We ran r²SCAN on CaYPd2Al4 [Amm2] and found that its reflectance (450 nm) is 54 %, its reflectance (550 nm) is 52 %, its reflectance (633 nm) is 55 % and its reflectance (650 nm) is 54 %. We ran r²SCAN on YbPt2Si2 [I4/mmm] and found that its reflectance (450 nm) is 41 %, its reflectance (550 nm) is 55 %, its reflectance (633 nm) is 62 % and its reflectance (650 nm) is 63 %. When TaRhIrAl [I-4m2] is calculated with r²SCAN, the reflectance (450 nm) is 51 %, the reflectance (550 nm) is 49 %, the reflectance (633 nm) is 51 % and the reflectance (650 nm) is 51 %. When Y2ScRh5Si2 [P4/mbm] is calculated with r²SCAN, the reflectance (450 nm) is 36 %, the reflectance (550 nm) is 45 %, the reflectance (633 nm) is 52 % and the reflectance (650 nm) is 53 %. We ran r²SCAN on NdOs2Si2 [I4/mmm] and found that its reflectance (450 nm) is 37 %, its reflectance (550 nm) is 38 %, its reflectance (633 nm) is 40 % and its reflectance (650 nm) is 41 %. We ran r²SCAN on ZrTi3C2 [P-3m1] and found that its reflectance (450 nm) is 40 %, its reflectance (550 nm) is 37 %, its reflectance (633 nm) is 40 % and its reflectance (650 nm) is 41 %. When CaGaSn2 [P4/mmm] is calculated with r²SCAN, the reflectance (450 nm) is 80 %, the reflectance (550 nm) is 80 %, the reflectance (633 nm) is 79 % and the reflectance (650 nm) is 78 %. We ran r²SCAN on LaRh6GeAs3 [P-6m2] and found that its reflectance (450 nm) is 51 %, its reflectance (550 nm) is 54 %, its reflectance (633 nm) is 52 % and its reflectance (650 nm) is 52 %. We ran r²SCAN on HfRh6Sb [P4/mmm] and found that its reflectance (450 nm) is 59 %, its reflectance (550 nm) is 65 %, its reflectance (633 nm) is 64 % and its reflectance (650 nm) is 64 %. When Ca3Zn3In8 [Immm] is calculated with r²SCAN, the reflectance (450 nm) is 70 %, the reflectance (550 nm) is 70 %, the reflectance (633 nm) is 67 % and the reflectance (650 nm) is 67 %. We ran r²SCAN on Sc5Au3 [P63/mcm] and found that its reflectance (450 nm) is 43 %, its reflectance (550 nm) is 48 %, its reflectance (633 nm) is 55 % and its reflectance (650 nm) is 54 %. We ran r²SCAN on Sc4Pt2In [P63/mmc] and found that its reflectance (450 nm) is 36 %, its reflectance (550 nm) is 42 %, its reflectance (633 nm) is 52 % and its reflectance (650 nm) is 54 %. When Sr2MgPd2Al [Ibam] is calculated with r²SCAN, the reflectance (450 nm) is 51 %, the reflectance (550 nm) is 68 %, the reflectance (633 nm) is 71 % and the reflectance (650 nm) is 72 %. We ran r2SCAN+rVV10 on CsScCl3 [P63/mmc] and found that its reflectance (450 nm) is 6 %, its reflectance (550 nm) is 6 %, its reflectance (633 nm) is 17 % and its reflectance (650 nm) is 22 %. We ran r²SCAN on LaCuPO [P4/nmm] and found that its reflectance (450 nm) is 23 %, its reflectance (550 nm) is 27 %, its reflectance (633 nm) is 26 % and its reflectance (650 nm) is 24 %. We ran r²SCAN on ScPdCu4 [F-43m] and found that its reflectance (450 nm) is 57 %, its reflectance (550 nm) is 52 %, its reflectance (633 nm) is 56 % and its reflectance (650 nm) is 56 %. When Sc4Ag2ZnIn [R-3m] is calculated with r²SCAN, the reflectance (450 nm) is 44 %, the reflectance (550 nm) is 43 %, the reflectance (633 nm) is 43 % and the reflectance (650 nm) is 44 %. When La2PS [Pmmn] is calculated with r2SCAN+rVV10, the reflectance (450 nm) is 27 %, the reflectance (550 nm) is 22 %, the reflectance (633 nm) is 14 % and the reflectance (650 nm) is 12 %. When Tl4PbCdO8 [R3m] is calculated with r²SCAN, the reflectance (450 nm) is 18 %, the reflectance (550 nm) is 10 %, the reflectance (633 nm) is 6 % and the reflectance (650 nm) is 6 %. We ran r²SCAN on Y2Ag3Ga [Pmm2] and found that its reflectance (450 nm) is 43 %, its reflectance (550 nm) is 59 %, its reflectance (633 nm) is 63 % and its reflectance (650 nm) is 63 %. We ran r²SCAN on PtCu6Zn [P4/mmm] and found that its reflectance (450 nm) is 57 %, its reflectance (550 nm) is 67 %, its reflectance (633 nm) is 72 % and its reflectance (650 nm) is 73 %. We ran r²SCAN on NiIr3Zn4 [I4/mmm] and found that its reflectance (450 nm) is 50 %, its reflectance (550 nm) is 52 %, its reflectance (633 nm) is 54 % and its reflectance (650 nm) is 55 %. We ran r²SCAN on Ta2Ru3In [P4/mmm] and found that its reflectance (450 nm) is 54 %, its reflectance (550 nm) is 52 %, its reflectance (633 nm) is 51 % and its reflectance (650 nm) is 51 %. When CoPtO2 [R-3m] is calculated with r2SCAN+U, the reflectance (450 nm) is 45 %, the reflectance (550 nm) is 37 %, the reflectance (633 nm) is 41 % and the reflectance (650 nm) is 43 %. We ran r2SCAN+U on V4O9 [Pnma] and found that its reflectance (450 nm) is 18 %, its reflectance (550 nm) is 19 %, its reflectance (633 nm) is 16 % and its reflectance (650 nm) is 16 %. When Y2PdAu [P21/m] is calculated with r²SCAN, the reflectance (450 nm) is 43 %, the reflectance (550 nm) is 48 %, the reflectance (633 nm) is 55 % and the reflectance (650 nm) is 58 %. When LuPtAl [Pnma] is calculated with r²SCAN, the reflectance (450 nm) is 49 %, the reflectance (550 nm) is 50 %, the reflectance (633 nm) is 55 % and the reflectance (650 nm) is 55 %. We ran r²SCAN on Sc4Ni2Pd [R-3m] and found that its reflectance (450 nm) is 42 %, its reflectance (550 nm) is 41 %, its reflectance (633 nm) is 49 % and its reflectance (650 nm) is 50 %. When YSc2Al9 [P4/mmm] is calculated with r²SCAN, the reflectance (450 nm) is 63 %, the reflectance (550 nm) is 64 %, the reflectance (633 nm) is 59 % and the reflectance (650 nm) is 59 %. When Ba3Zn3Al [Cmcm] is calculated with r²SCAN, the reflectance (450 nm) is 47 %, the reflectance (550 nm) is 59 %, the reflectance (633 nm) is 61 % and the reflectance (650 nm) is 62 %. When Pd12Ag3Al [P4/mmm] is calculated with r²SCAN, the reflectance (450 nm) is 60 %, the reflectance (550 nm) is 63 %, the reflectance (633 nm) is 66 % and the reflectance (650 nm) is 67 %. We ran r²SCAN on CuPdSe [C2/m] and found that its reflectance (450 nm) is 39 %, its reflectance (550 nm) is 47 %, its reflectance (633 nm) is 47 % and its reflectance (650 nm) is 48 %.